DFT results

At the DFT (r2SCAN) level, Au1 La1 Sn1 (P6₃mc, no. 186) shows a lanthanum 5d occupation number per atom of 2.1, an occupied La 5d band center relative to the Fermi level of -2.88 eV, a lanthanum 4f occupation number per atom of 0.2, an occupied La 4f band center relative to the Fermi level of -2.23 eV, a gold 5d occupation number per atom of 9.6 and an occupied Au 5d band center relative to the Fermi level of -5.23 eV.

According to r2SCAN shifted to the HSE06 gap, Ba1 F5 Y1 (P4/mmm, no. 123) has a long-wavelength refractive index of 1.57, an electronic part of the relative permittivity (εel) of 2.47, a refractive index n (λ = 589 nm) of 1.58, a long-wavelength Δn of 0.019, a birefringence at 589 nm of 0.019 and an Abbe number (νd) of 96.

According to DFT (r2SCAN), In7 Sc3 (C2/m, no. 12) has a mean atomic volume of 23 Å³ per atom.

At the r2SCAN+rVV10 level, C₄₀H₁₈F₁₀O₈ (P1̄, no. 2) shows a computed Eg of 2.7 eV.

At the DFT (r2SCAN) level, Zn2Ga8Al (C2/m) shows a R(450 nm) of 80 %, a R(550 nm) of 77 %, a R(633 nm) of 75 % and a R(650 nm) of 74 %.

According to r2SCAN+rVV10, C₁₁H₅AuCl₂F₅N (P1̄, no. 2) has a splitting of the top two valence bands of 0.06 eV.

According to r2SCAN+rVV10, Ca1 Cl6 Hg2 (P1̄, no. 2) has a mean atomic volume of 27 Å³ per atom.

At the DFT (r2SCAN) level, ordered SnAs₀.₂P₀.₈ (Immm, no. 71) shows a L* of 86, an a* (CIELAB colour) of -2, a b* (CIELAB color) of -3 and a CIELAB chroma C* of 3.

At the DFT (r2SCAN) level, Cr5 Ir1 (P4/mmm, no. 123) shows a logarithmic derivative of the magnetic moment with respect to volume of 2.02 and a bulk modulus of 124 GPa.

According to r2SCAN+U+rVV10, Br6 Cs1 V1 Y1 (P312, no. 149) has a m*_DOS (electrons) of 5.6 mₑ, an electron effective density of states (Nc) at 300 K of 3.3e+20 cm⁻³, an energy offset of the next same-spin conduction band of 0.00 eV, an energy separation to the opposite-spin conduction band minimum of 0.05 eV, a hole effective mass of 33 mₑ and a valence band DOS mass of 13 mₑ.

At the DFT (r2SCAN) level, As1 O5 Pu1 (C2/c, no. 15) shows an effective electron mass in the c direction of 17 mₑ.

According to DFT (r2SCAN), Ir1 Nb4 Ru4 (I4/mmm, no. 139) has a mean Bader basin volume V_Bader of Nb of 14.3 Å³, a mean Bader basin volume V_Bader of Ru of 16.6 Å³ and a mean Bader basin volume V_Bader of Ir of 17.3 Å³.

According to r2SCAN+rVV10, Bi2 Y6 Zn1 (P6̄2m, no. 189) has a mean atomic volume of 29 Å³ per atom.

At the DFT (r2SCAN) level, SrAu2Sb (Cmcm) shows an unscreened Drude ħω_p of 3.85 eV, a minimum Drude plasma frequency over polarization directions of 3.10 eV, a lowest plasmon energy of 11.68 eV, a fraction of incident sunlight absorbed by an opaque specimen of 49 %, a luminous transmittance of a 10 nm thick film of 23 % and a hyperbolic spectral bandwidth Δ(ħω) of 0.00 eV.

At the DFT (r2SCAN) level, As4 Co6 Hf1 (P6̄m2, no. 187) shows a max. atomic-sphere spin moment ms of 1.02 Bohr magnetons.

According to DFT (r2SCAN), Mg3 Rh4 Th1 (R3̄m, no. 166) has an absorptive part ε2 of the interband dielectric function averaged from 800 to 2500 nm of 31.

At the DFT (r2SCAN) level, Ir1 K3 O5 (P3₁21, no. 152) shows a potassium 3p occupation number per atom of 6.0, a VBM-referenced center of mass of the occupied K 3p partial DOS of -12.71 eV, an iridium 5d occupation number per atom of 5.8, a VBM-referenced center of mass of the occupied Ir 5d partial DOS of -6.05 eV, an oxygen 2p occupation number per atom of 4.9 and a VBM-referenced center of mass of the occupied O 2p partial DOS of -2.93 eV.

According to DFT (r2SCAN), Ag1 Al2 Sc4 Zn1 (R3̄m, no. 166) has a shear elastic modulus of 47.0 GPa, a tensile modulus of 119 GPa, a Poisson's ratio ν of 0.26, a mass per unit volume of 4.34 g/cm³, a bulk modulus of 83.0 GPa and a universal anisotropy index A^U of 1.9.

At the DFT (r2SCAN) level, Ca2 Cu1 Ge4 Ru3 (P4̄m2, no. 115) shows a magnetic moment per atom of 0.0 μ_B/atom.

At the DFT (r2SCAN) level, ScPd8Ga2 (C2/m) shows a scandium 3d occupation number per atom of 1.6, an occupied Sc 3d band center relative to the Fermi level of -2.79 eV, a palladium 4d occupation number per atom of 9.3, an occupied Pd 4d band center relative to the Fermi level of -2.88 eV, a gallium 4s occupation number per atom of 1.1 and an occupied Ga 4s band center relative to the Fermi level of -7.14 eV.

At the DFT (r2SCAN) level, Cu6 Ga6 Hf1 (Immm, no. 71) shows a hafnium 5d density of states at the Fermi energy per eV per hafnium atom of 0.69, a copper 3d density of states at the Fermi energy per eV per copper atom of 0.069, a gallium 4s density of states at the Fermi energy per eV per gallium atom of 0.035 and a gallium 4p density of states at the Fermi energy per eV per gallium atom of 0.20.

At the r2SCAN+U level, Cs1 F6 Mo1 (Immm, no. 71) shows a main component Vzz of the EFG tensor at Cs of -2.19 ×10²¹ V/m², a cesium electric field gradient (EFG) asymmetry parameter of 0.20, a Cs NQCC (absolute value) of 0.182 MHz, a Cs NQR frequency ν_NQR (highest line) of 0.039 MHz, a main component Vzz of the EFG tensor at Mo of 17.5 ×10²¹ V/m² and a molybdenum electric field gradient (EFG) asymmetry parameter of 0.06.

At the DFT (r2SCAN) level, half-Heusler TaIrSn shows a tin 5p occupation number per atom of 3.0 and a VBM-referenced center of mass of the occupied Sn 5p partial DOS of -2.97 eV.

According to DFT (r2SCAN), Cu5 Pd7 Y1 (Imm2, no. 44) has a mean atomic volume of 15 Å³ per atom.

According to DFT (r2SCAN), Fe2 Ga5 Y4 (P2/m, no. 10) has a smallest iron–iron separation d_min of 2.14 Å, a nearest-neighbour Fe–Ga distance of 2.40 Å, a smallest gallium–gallium separation d_min of 2.51 Å, a nearest-neighbour Y–Ga distance of 3.01 Å and a nearest-neighbour Y–Fe distance of 3.04 Å.

At the r2SCAN+rVV10 level, Li1 Se3 Tl1 Zr1 (P2₁/m, no. 11) shows a main component Vzz of the EFG tensor at Li of 0.017 ×10²¹ V/m², a lithium electric field gradient (EFG) asymmetry parameter of 0.23, a Li NQCC (absolute value) of 0.017 MHz, a Li NQR frequency ν_NQR (highest line) of 0.008 MHz, a main component Vzz of the EFG tensor at Tl of -5.70 ×10²¹ V/m² and a thallium electric field gradient (EFG) asymmetry parameter of 0.94.

At the r2SCAN+U+rVV10 level, Cr1 I6 Mg2 (C2/m, no. 12) shows a formation energy per atom of -1.0 eV per atom.

At the DFT (r2SCAN) level, Cr1 Ni1 S3 Tl1 (P2₁/m, no. 11) shows a size of the spin moment per nickel atom with spin-orbit interaction included of 1.09 Bohr magnetons, a size of the spin moment per chromium atom with spin-orbit interaction included of 2.68 Bohr magnetons, a size of the spin moment per sulfur atom with spin-orbit interaction included of 0.16 Bohr magnetons and a total ms (with SOC) of 1.17 μB per formula unit.

According to GW (G₀W₀@r2SCAN), BaSiO3 (P212121) has a computed Eg of 7.6 eV.

At the DFT (r2SCAN) level, Ho5Ni2Bi (I4/mcm) shows a bulk resistivity times mean free path along the axis where the product is largest of 30.0 ×10⁻¹⁶ Ω m².

According to r2SCAN+U+rVV10, Cl3 Cs1 Mn1 (R3̄m, no. 166) has a shear elastic modulus of 13.8 GPa, a tensile modulus of 34.8 GPa, a Poisson's ratio ν of 0.27, a mass per unit volume of 3.55 g/cm³, a bulk modulus of 24.6 GPa and a universal anisotropy index A^U of 0.23. When Cl3 Cs1 Mn1 (R-3m) is measured, the density is 3.49 g/cm³ (Cl3 Cs1 Mn1 I (rhombohedral, 9-layer), X-ray density).

According to DFT (r2SCAN), H1 Np1 P1 Pt1 (P3m1, no. 156) has a R(450 nm) of 39 %, a R(550 nm) of 37 %, a R(633 nm) of 41 % and a R(650 nm) of 42 %.